First-principles data

DFT-PBE gives orthorhombic ordered SnS1.5Te0.5 [Ima2] (sheared by +1.5% between the [100] and [001] axes) a strain energy Es of 0.265 meV per atom and a shear stress τ of 0.211 GPa.
DFT (LDA) predicts that ZnInAlS4 [I-4] has a computed band gap of 2.16 eV.
DFT-PBEsol predicts that tetragonal La2ScVO6 [P4/mmm] has a total magnetic moment per atom of 0.19 Bohr magnetons per atom.
DFT-r2SCAN predicts that cubic magnesium arsenide [Pn-3m] (biaxially strained by +2.4% in the (001) plane, cell otherwise fixed) has a lowest zone-center optical phonon frequency (negative if imaginary) of 13.19 cm^-1.